The band of the bend of SiH bonded to three Si (mixed with the symmetric Si-C stretch of CH3 bonded to Si; 2 modes per cell) at the reacting site after the step Si-H* + SiMe3Cl → Si-SiMe3* + HCl on H-passivated Si(100)-2×1 surface made up of H–Si–Si–H dimers (A_cell = 1.2 nm²) was studied in r2SCAN+rVV10 (remark: the product may have lower forms), where its harmonic wavenumber of the band's lowest mode equals 607 cm-1 and its harmonic wavenumber of the band's highest mode equals 631 cm-1.
The band of the antisymmetric deformation of CH3 bonded to C (2 modes per cell) at the reacting site after the step O-H* + ZnEt2 → O-ZnEt* + C2H6 on a-InGaZnO4 (6.9 OH/nm²) (A_cell = 1.2 nm²) was studied in r2SCAN+rVV10 (remark: such values missed their lab check in r2SCAN+rVV10; one small patch, and a learned potential made the glass; noisy force constants; the product may have lower forms), where its harmonic wavenumber of the band's lowest mode equals 1479 cm-1 and its harmonic wavenumber of the band's highest mode equals 1491 cm-1.
Within r2SCAN+rVV10, the band of the rock of CH3 bonded to Si (mixed with the antisymmetric Si-C stretch of CH3 bonded to Si; the 2nd highest in wavenumber of 3 such; 2 modes per cell) at the reacting site after the step Hf-O-H* + SiMe3(NMe2) → Hf-O-SiMe3* + HNMe2 (earlier: HfCl4 binds at O-H and loses Cl as HCl, then H2O replaces the grafted group's Cl with OH, releasing HCl (three times)) on (101) surface of α-cristobalite SiO2 with 4.9 Q³ silanols/nm² (A_cell = 1.6 nm²) (remark: such values missed their lab check in r2SCAN+rVV10; the product may have lower forms) is found to have a harmonic wavenumber of the band's lowest mode of 763 cm-1, a harmonic wavenumber of the band's highest mode of 769 cm-1, a harmonic wavenumber (as seen by a field normal to the surface) of 763 cm-1 and a harmonic wavenumber (as seen by a field parallel to the surface) of 768 cm-1.
The band of the antisymmetric Ru-N stretch of NH2 bonded to two Ru (2 modes per cell) at the reacting site after the step N2H4 → NH2* + NH2* (N2H4 dissociates at its N-N bond) on Ru(0001) with no preadsorbed species (A_cell = 1.0 nm²) was studied in r2SCAN+rVV10 (remark: such values missed their lab check in r2SCAN+rVV10; the product may have lower forms), where its harmonic wavenumber of the band's lowest mode equals 331 cm-1 and its harmonic wavenumber of the band's highest mode equals 338 cm-1.